Calculated properties

Task: estimate the HSE06 hybrid DFT result for scandium replacing gallium (ScGa) in hexagonal InGaO3 (substituted fraction x = 1/6).
Answer: computed widest gap near the Fermi level 3.517 eV and computed gap between filled and empty levels 3.517 eV
Experimentally, undoped InGaO3 (β-Ga2O3 type, C2/m) has a band gap of 3.3 eV (approximate).